| formula | space group | case | theory | remark | result |
|---|---|---|---|---|---|
| rhombohedral Ir<sub>4</sub>Ru | #166 | (10-11)-oriented surface, 9.3 Å thick film | DFT (PBEsol) | - | electron work function 5.3 eV |
| CrTa<sub>4</sub> | - | (100) surface slab, approximately 7 Å thick, {210} in cubic notation, with vanadium replacing the outermost tantalum | DFT (r2SCAN) | doubtful | electron work function 3.8 eV |
| rhombohedral Ta<sub>3</sub>CSe<sub>3</sub> | #148 | free-standing 2D crystal, 1L | r2SCAN+D3(BJ) | - | electron work function 4.8 eV |
| zircon-type VScO<sub>4</sub> | - | bismuth-for-scandium substitution (Bi<sub>Sc</sub>), on 1 of 6 sublattice sites | hybrid DFT (HSE06) | - | a-axis length 6.876 Å; cell length c 6.140 Å; average distance from the impurity site to the 8 nearest atoms 2.370 Å; volumetric strain based on volume per atom 3.724 % |
| hexagonal V<sub>4</sub>C<sub>2</sub>PS | #187 | nitrogen-for-carbon substitution (N<sub>C</sub>), on 1 of 8 sublattice sites | optB88-vdW | - | density of states N(E) averaged over approximately E<sub>F</sub> ± 0.4 eV 0.665 states/eV per atom |
| TiCu6GeSe8 | I-4m2 | neutral Cu-on-Se antisite (next to 3 Cu and 1 Ge), 32-atom cell, from the pure elements | hybrid DFT (HSE06) | doubtful: it includes the strain energy of another functional's geometry | formation energy 1.8 eV |
| trigonal Mn<sub>3</sub>Cr<sub>2</sub>V<sub>4</sub> | #164 | neutral vanadium-site vacancy (v<sub>V</sub>) (next to 3 Cr, 7 Mn and 4 V), 36-site supercell | DFT (r2SCAN) | - | density of states N(E) averaged over approximately E<sub>F</sub> ± 0.4 eV 0.672 states/eV per atom |
| orthorhombic Sn<sub>2</sub>RuLa<sub>5</sub> | #55 | (010)-oriented surface, 18.7 Å thick film | r2SCAN+D3(BJ)+SOC | - | electron work function 2.8 eV |